According to r2SCAN on HSE06 geometries, a N–vacancy defect pair (N_O–Vac_O) in monoclinic ZrO2 (#14) (charge 0, spin 1/2, on the O site with 4 Zr at a mean 2.21 Å and the O site with 3 Zr at a mean 2.09 Å, about C1 symmetry, nucleus: Zr with 6 O at 2.08 to 2.28 Å and 1 N at 2.21 Å, 6.23 Å from the atom with the most spin) (remark: hardly checked against measurements for such a metal; much of the isotropic part may be the PAW potential's error; the isotropic part is numerically unsure by about 3 MHz; the orbital term is left out, and may be large; the isotropic part lacks core polarization; in a test radical the isotropic part was over 25% off the all-electron value) has an isotropic ⁹¹Zr hyperfine coupling a of -9.86 MHz. At the HSE06 level, a H–O defect pair (H_i–O_i) in ZrHfO4 (#7) (polar orthorhombic phase, Hf and Zr in alternate (001) planes, charge 0, spin 1/2, about C1 symmetry, nucleus: Zr with 7 O at 2.10 to 2.24 Å, 3.6 Å from the atom with the most spin) (remark: this charge is never the stable one; the isotropic part is numerically unsure by about 3 MHz; the isotropic part lacks core polarization) shows an isotropic ⁹¹Zr hyperfine coupling a of 7.04 MHz.